{"formula": "hexagonal Sc3Co2In4", "sg": "#174", "case": "Vac_Co^× (9-fold site), 27-atom supercell, referenced to the pure elements", "xc": "SevenNet-0 (machine-learned potential)", "defect formation energy [eV]": 0.87}
{"formula": "orthorhombic ordered Si0.5Ge0.5O2", "sg": "#65", "case": "Vac_O^× (next to 2 Ge and 1 Si), 24-atom supercell, referenced to the pure elements", "xc": "r2SCAN meta-GGA", "defect formation energy [eV]": 5.16}
{"formula": "SbTeI", "sg": "C2/m", "case": "neutral Sb interstitial, 36-atom cell, from the pure elements", "xc": "r2SCAN+D3(BJ)", "defect formation energy [eV]": 1.96}
{"formula": "tetragonal MgPd14In", "sg": "#123", "case": "H_i^×, 32-atom supercell, referenced to the pure elements", "xc": "r2SCAN meta-GGA", "defect formation energy [eV]": -0.13}
{"formula": "tetragonal Ti8Ru3Pd", "sg": "#123", "case": "Vac_Ti^× (site 3 of 4), 48-atom supercell, referenced to the pure elements", "xc": "GGA-PBEsol", "defect formation energy [eV]": 3.57}
{"formula": "hexagonal Au5Cu", "sg": "#189", "case": "Vac_Cu^×, copper-rich, 36 atoms/cell", "xc": "N12", "remark": "doubtful: it includes the strain energy of another functional's geometry", "defect formation energy [eV]": 0.85}
{"formula": "monoclinic Ni2CuAl3", "sg": "#11", "case": "Vac_Ni^× (site 1 of 2), 24-atom supercell, referenced to the pure elements", "xc": "TM", "remark": "doubtful: it includes the strain energy of another functional's geometry", "defect formation energy [eV]": 1.52}
{"formula": "MgSO4", "sg": "Pmn21", "case": "neutral O vacancy (site 1 of 3), 24-atom cell, from the pure elements", "xc": "PBEsol+D3(BJ)", "remark": "doubtful: it includes the strain energy of another functional's geometry", "defect formation energy [eV]": 2.92}